Computed values

## WSi2 in I4/mmm, randomly placed Ge atoms on Si sites, 12.2 per 100 lattice sites, or 18% of the Si sites
DFT (PBEsol) results
shortest distance from Ge to the nearest Ge: 2.65 Å
shortest distance from Ge to the nearest W: 2.59 Å
shortest distance from Ge to the nearest Si: 2.60 Å
shortest distance from W to the nearest W: 3.17 Å
shortest distance from W to the nearest Si: 2.56 Å
shortest distance from Si to the nearest Si: 2.56 Å